Crystal & Space group & Case & Functional & Remark & Result \\
\hline
baddeleyite-type hafnium oxide & - & strontium–vacancy complex (Sr_Hf–V_O), O site, CN = 3 (Hf), d_avg = 2.08 Å, M = 0 μB (q = +2), 1 μB (q = +1), metastable at q = +1 & DFT-HSE06 & one charge is never the lowest (negative U); the host also self-traps holes; such values missed their lab check & luminescence band width at 0 K for capture of a hole by the defect with charge +1 0.52 eV \\
amorphous InGaZnO4 surface with OH at an areal density of 6.9 nm⁻² & - & adsorbed product of the step O-Ga(NMe2)2* + H2O → O-Ga(NMe2)(OH)* + HNMe2 (earlier: Ga(NMe2)3 monomer binds at O-H and loses NMe2 as HNMe2), at a coverage of 0.86/nm² & r2SCAN on r2SCAN+rVV10 geometries & one small patch, and a learned potential made the glass; the surface is metastable, as it has a lower form; the product may have lower forms & E_vac(with adsorbate) − E_vac(without adsorbate) -0.43 eV \\
amorphous In-Ga-Zn oxide (In:Ga:Zn = 3:1:2) & - & O atom (bonded to 1 In, 1 Ga and 2 Zn; 3.97 Å from the defect) at an O vacancy with one H 3.6 Å away (charge -1; as H on metal; the missing O was bonded to 3 In and 1 Ga; the metals nearest to the vacant site are Zn at 1.5 Å, Ga at 1.6 Å, In at 2.5 Å, Zn at 2.8 Å and Zn at 3.5 Å) & LAK on r2SCAN geometries & such values missed their lab check; a learned potential made the glass; it may ionize in a larger cell; metals trap two of the electrons, and in HSE06 such forms are almost never as stable as charge +1 & ¹⁷O NMR quadrupolar coupling parameter C_Q -2.80 MHz \\
clean Si0.5Ge0.5(100)-p(2×2) with buckled dimers & - & surface Ge atom (bonded to 3 Si, and to Si of the adsorbate; 0.5 Å below the adsorbate-free surface's top heavy atom) beside reacted SiF4 (split into F3Si (on Ge) and F (on Si)), at a coverage of 0.82/nm² & r2SCAN on r2SCAN+rVV10 geometries & one random arrangement of the alloy; other products may be lower & ground-state Bader charge of Ge -0.37 e; Bader charge on core-ionised Ge, counting the hole's positive charge -1.17 e \\
TiAlN2 & I41/amd & interstitial Br, another low site, Br takes a site of N and pushes that atom out, Br next to 3 Al and 3 Ti and 11 N, host N displaced off the lattice sites, 0.10 Å from the nearest ideal N site & RPBE on rescaled r2SCAN geometries & not checked against measurements; the small cell strains the interstitial, raising its energy & energy relative to r2SCAN's most stable site (Br next to 3 Al, 3 Ti and 8 N, host N displaced off the lattice sites), without zero-point energy 0.05 eV \\
[TiF(OH)(H2O)4]²⁺/[TiF(OH)(H2O)4]⁺ redox pair in water & - & - & ωB97M-V/SMD//B3LYP-D4 with no outer waters and a literature proton hydration energy & this method missed its lab check; the method's mean absolute error on like measurements is 0.49 V & E° vs SHE 0.69 V \\
CH3CH2CH3 adsorbate on Ir(100) & - & - & r2SCAN+rVV10//rev-vdW-DF2 & the same calculation in rev-vdW-DF2 missed its lab check on binding energies & adsorption Gibbs free energy ΔG_ads(T, p) at T = 200 °C and p = 10 Pa, harmonic approximation 0.49 eV; adsorption Gibbs free energy ΔG_ads(T, p) at T = 300 °C and p = 10 Pa, harmonic approximation 0.71 eV; adsorption Gibbs free energy ΔG_ads(T, p) at T = 400 °C and p = 10 Pa, harmonic approximation 0.92 eV \\
SiH4* → SiH3* + H* step on Si-terminated CoSi2(111) at an acetylacetonate (acac) precoverage of 3.4 nm⁻² & - & 1.49 nm² cell, acac: acetylacetonate & rev-vdW-DF2 & this method missed its lab check on clean surfaces' barriers; the surface itself rearranges; the layer rearranges into a lower form than its reference; the layer has a lower arrangement that the search missed; counts from the reactant's rearranged layer; the top may be too high, as its layer is in a higher form than the reactant's & forward barrier E_a,fwd, referenced to the adsorbed reactant 1.48 eV \\
bare Rh(111) & - & surface Rh atom (bonded to 9 Rh, and to C of the adsorbate; 0.1 Å above the adsorbate-free surface's top heavy atom; one of 6 alike) beside the adsorbed product of the step Co(C5H5)(CO)* → Co(C5H5)* + CO* (earlier: CoCp(CO)2 dissociates at its bond to CO), coverage 1.01 per nm² & r2SCAN ΔSCF on r2SCAN+rVV10 geometries & its lab check passed, but had no case like this; may be in another magnetic state; the product may have lower forms & E_B(Rh 3d5/2) (E_F = 0, calibrated to one experimental line) 306.91 eV; Rh 3d5/2 CLS relative to the substrate component -0.31 eV; initial-state Rh 3d5/2 chemical shift referenced to the substrate signal -0.44 eV; final-state (screening) contribution to the Rh 3d5/2 binding energy shift from the substrate line 0.13 eV \\
gaseous PtCpMe3 & - & name: (cyclopentadienyl)trimethylplatinum & G0W0@ωB97X-D3(BJ)//ωB97X-D3(BJ) & not checked against measurements & binding energy of occupied level 1, counted from the highest, with levels of like energy grouped 8.1 eV; binding energy of occupied level 2, counted from the highest, with levels of like energy grouped 9.3 eV; binding energy of occupied level 3, counted from the highest, with levels of like energy grouped 10.0 eV; binding energy of occupied level 4, counted from the highest, with levels of like energy grouped 10.5 eV; binding energy of occupied level 5, counted from the highest, with levels of like energy grouped 11.9 eV; binding energy of occupied level 6, counted from the highest, with levels of like energy grouped 12.9 eV \\
bare cubic TaN(100), distorted & - & Si atom (bonded to 3 H and Si, and to N of the surface) of intact adsorbed Si2H6, coverage 0.65 per nm² & PBEsol ΔSCF on r2SCAN+rVV10 geometries & its lab check passed, but had no case like this; the thin slab distorts; the surface is metastable, as it has a lower form; the slab is probably too thin, so it may be 0.4 eV off; at best metastable, as a reacted form is lower & E_B(Si 2p3/2) (E_F = 0, calibrated to one experimental line) 101.20 eV \\
gas-phase ligand-exchange reaction TaF5 + SiCl(CH3)3 → TaClF4 + SiF(CH3)3 & - & - & transition-state theory with Eckart tunneling on ωB97M-V//ωB97X-D3(BJ) & not checked against measurements & log10(k_∞/k_coll) at 100 °C -8.8; log10(k_∞/k_coll) at 200 °C -8.1; log10(k_∞/k_coll) at 300 °C -7.6; log10(k_∞/k_coll) at 400 °C -7.3 \\